Calculations on the indium phosphide/Al0.25In0.75As heterojunction, (001) orientation, at the in-plane lattice constant of InP with HSE06+SOC yield a conduction band offset (Al0.25In0.75As relative to InP) of -0.123 eV, a valence band offset (InP relative to Al0.25In0.75As) of -0.383 eV, a theoretical band gap of InP of 1.384 eV and a theoretical band gap of Al0.25In0.75As of 0.878 eV.

With HSE06+SOC, we obtain for the GaSb0.8125As0.1875/Ga0.5625Al0.4375Sb heterojunction, (110) orientation, at the in-plane lattice constant of GaSb a conduction band offset (Ga0.5625Al0.4375Sb relative to GaSb0.8125As0.1875) of 0.665 eV, a valence band offset (GaSb0.8125As0.1875 relative to Ga0.5625Al0.4375Sb) of 0.131 eV, a theoretical band gap of GaSb0.8125As0.1875 of 0.312 eV and a theoretical band gap of Ga0.5625Al0.4375Sb of 1.107 eV.

With HSE06+SOC, we obtain for the GaSb0.375P0.625/gallium arsenide heterojunction, (001) orientation, at the in-plane lattice constant of GaAs a conduction band offset (GaAs relative to GaSb0.375P0.625) of -0.348 eV, a valence band offset (GaSb0.375P0.625 relative to GaAs) of 0.270 eV, a theoretical band gap of GaSb0.375P0.625 of 1.383 eV and a theoretical band gap of GaAs of 1.304 eV.

With HSE06+SOC, we obtain for the In0.1875Al0.8125As0.9375P0.0625/aluminum arsenide heterojunction, (001) orientation, at the in-plane lattice constant of GaAs a conduction band offset (AlAs relative to In0.1875Al0.8125As0.9375P0.0625) of -0.046 eV, a valence band offset (In0.1875Al0.8125As0.9375P0.0625 relative to AlAs) of 0.143 eV, a theoretical band gap of In0.1875Al0.8125As0.9375P0.0625 of 1.875 eV and a theoretical band gap of AlAs of 1.971 eV.

With HSE06+SOC, we obtain for the In0.375Al0.625As0.1875P0.8125/Al0.5In0.5P heterojunction, (001) orientation, at the in-plane lattice constant of GaAs a conduction band offset (Al0.5In0.5P relative to In0.375Al0.625As0.1875P0.8125) of 0.030 eV, a valence band offset (In0.375Al0.625As0.1875P0.8125 relative to Al0.5In0.5P) of 0.085 eV, a theoretical band gap of In0.375Al0.625As0.1875P0.8125 of 2.085 eV and a theoretical band gap of Al0.5In0.5P of 2.199 eV.

With HSE06+SOC, we obtain for the GaP0.1875As0.8125/In0.375Al0.625As0.25P0.75 heterojunction, (001) orientation, at the in-plane lattice constant of AlP0.6875Sb0.3125 a conduction band offset (In0.375Al0.625As0.25P0.75 relative to GaP0.1875As0.8125) of 0.070 eV, a valence band offset (GaP0.1875As0.8125 relative to In0.375Al0.625As0.25P0.75) of 0.616 eV, a theoretical band gap of GaP0.1875As0.8125 of 1.374 eV and a theoretical band gap of In0.375Al0.625As0.25P0.75 of 2.060 eV.

With HSE06+SOC, we obtain for the gallium arsenide/AlSb0.1875As0.8125 heterojunction, (110) orientation, at the in-plane lattice constant of GaAs a conduction band offset (AlSb0.1875As0.8125 relative to GaAs) of -0.055 eV, a valence band offset (GaAs relative to AlSb0.1875As0.8125) of 0.153 eV, a theoretical band gap of GaAs of 1.304 eV and a theoretical band gap of AlSb0.1875As0.8125 of 1.402 eV.

Calculations on the Ga0.125In0.875Sb/InSb0.4375As0.5625 heterojunction, (001) orientation, at the in-plane lattice constant of In0.5Al0.5Sb with HSE06+SOC (remark: a layer has next to no gap) yield a conduction band offset (InSb0.4375As0.5625 relative to Ga0.125In0.875Sb) of -0.445 eV, a valence band offset (Ga0.125In0.875Sb relative to InSb0.4375As0.5625) of 0.307 eV, a theoretical band gap of Ga0.125In0.875Sb of 0.082 eV and a theoretical band gap of InSb0.4375As0.5625 of -0.056 eV.

With HSE06+SOC, we obtain for the AlSb0.3125As0.6875/aluminum arsenide heterojunction, (001) orientation, at the in-plane lattice constant of GaAs a conduction band offset (AlAs relative to AlSb0.3125As0.6875) of 0.036 eV, a valence band offset (AlSb0.3125As0.6875 relative to AlAs) of 0.646 eV, a theoretical band gap of AlSb0.3125As0.6875 of 1.289 eV and a theoretical band gap of AlAs of 1.971 eV.

With a dielectric-dependent hybrid+SOC, we obtain for the β-Ga0.75Al1.25O3/β-Ga1.25Al0.75O3 heterojunction, (001) orientation, at the in-plane lattice constant of β-Ga0.75Al1.25O3 a conduction band offset (β-Ga1.25Al0.75O3 relative to β-Ga0.75Al1.25O3) of -0.506 eV, a theoretical band gap of β-Ga0.75Al1.25O3 of 6.701 eV and a theoretical band gap of β-Ga1.25Al0.75O3 of 6.058 eV.

Calculations on the AlSb0.375As0.625/GaSb0.8125As0.1875 heterojunction, (001) orientation, at the in-plane lattice constant of AlAs0.4375Sb0.5625 with HSE06+SOC yield a conduction band offset (GaSb0.8125As0.1875 relative to AlSb0.375As0.625) of -0.130 eV, a valence band offset (AlSb0.375As0.625 relative to GaSb0.8125As0.1875) of -0.723 eV, a theoretical band gap of AlSb0.375As0.625 of 1.448 eV and a theoretical band gap of GaSb0.8125As0.1875 of 0.595 eV.

Calculations on the calcium titanate/yttrium orthoaluminate heterojunction, (001) orientation, at the in-plane lattice constant of YAlO3 with a dielectric-dependent hybrid+SOC (remark: this method failed a lab check: barrier for electrons) yield a conduction band offset (YAlO3 relative to CaTiO3) of 3.684 eV.

With HSE06+SOC, we obtain for the magnesium telluride/Mg0.25Cd0.75Te heterojunction, (001) orientation, at the in-plane lattice constant of CdTe a conduction band offset (Mg0.25Cd0.75Te relative to MgTe) of -0.784 eV, a valence band offset (MgTe relative to Mg0.25Cd0.75Te) of -0.508 eV, a theoretical band gap of MgTe of 2.935 eV and a theoretical band gap of Mg0.25Cd0.75Te of 1.643 eV.

Calculations on the Al0.125In0.875P/In0.6875Al0.25Ga0.0625As heterojunction, (001) orientation, at the in-plane lattice constant of InP with HSE06+SOC yield a conduction band offset (In0.6875Al0.25Ga0.0625As relative to Al0.125In0.875P) of -0.289 eV, a valence band offset (Al0.125In0.875P relative to In0.6875Al0.25Ga0.0625As) of -0.373 eV, a theoretical band gap of Al0.125In0.875P of 1.573 eV and a theoretical band gap of In0.6875Al0.25Ga0.0625As of 0.911 eV.

With HSE06+SOC, we obtain for the Mg0.75Zn0.25Se/ZnTe0.6875S0.3125 heterojunction, (001) orientation, at the in-plane lattice constant of InP a conduction band offset (ZnTe0.6875S0.3125 relative to Mg0.75Zn0.25Se) of -0.030 eV, a valence band offset (Mg0.75Zn0.25Se relative to ZnTe0.6875S0.3125) of -1.326 eV, a theoretical band gap of Mg0.75Zn0.25Se of 3.108 eV and a theoretical band gap of ZnTe0.6875S0.3125 of 1.752 eV.

Calculations on Al0.8125Ga0.1875As/AlP0.6875Sb0.3125 on GaAs(001) with HSE06+SOC yield a conduction band offset (AlP0.6875Sb0.3125 relative to Al0.8125Ga0.1875As) of -0.245 eV, a valence band offset (Al0.8125Ga0.1875As relative to AlP0.6875Sb0.3125) of -0.298 eV, a theoretical band gap of Al0.8125Ga0.1875As of 1.967 eV and a theoretical band gap of AlP0.6875Sb0.3125 of 1.424 eV.